DFT results

We ran r²SCAN on an O atom (bonded to 2 In, 1 Ga and 1 Zn; 3.52 Å from the defect) at an O vacancy holding one H (charge +1; as H on metal; the missing O was bonded to 3 In and 1 Zn; nearest metals Zn at 1.9 Å, In at 2.1 Å, In at 2.5 Å, In at 2.6 Å and Zn at 3.5 Å) in amorphous multicomponent oxide with In, Ga and Zn cations in a mole ratio of 2:1:1 (remark: not checked against measurements; a learned potential made the glass; without the cell's charged background, about 0.2 eV higher per unit of positive charge; with the core hole its sign may differ) and found that its initial-state O 1s core-level binding energy shift relative to the O average in the defect-free film is 0.33 eV and its initial-state contribution to the O 1s binding energy shift, referenced to the same atom with no defect present is 0.09 eV.

When Al_i in alpha-Al2O3 (charge +2, spin 1/2, about C3 symmetry, nucleus: O with 4 Al at 1.85 to 1.97 Å, 4.34 Å from the atom with the most spin, mean of 3 alike) is calculated with PBEsol on HSE06 geometries (remark: this charge is never the stable one), the ¹⁷O Fermi contact term is -10.7 MHz, the ¹⁷O axial hyperfine parameter b with A∥ = a + 2b is -0.68 MHz, the e²qQ/h for ¹⁷O is 2.06 MHz and the spin density integrated over the atom's Voronoi cell is 0.006 electrons.

When the gas-phase dissociative electron attachment e⁻ + MoCl5(NHMe) → MoCl4(NHMe) + Cl⁻ is calculated with ωB97M-V//ωB97X-D3(BJ) (remark: not checked against measurements; far from the other functionals), the thermochemical threshold Eth(0 K) is -2.59 eV.

When La_Zr in HfZrO4 [Pc, #7] (polar orthorhombic phase, Hf and Zr in alternate (001) planes, charge 0, spin 1/2, about C1 symmetry, nucleus: Hf with 7 O at 2.02 to 2.27 Å, 4.02 Å from the atom with the most spin) is calculated with DD-PBE0 on HSE06 geometries (remark: a lower, rearranged state exists), the spin density integrated over the atom's Voronoi cell is 0.008 electrons.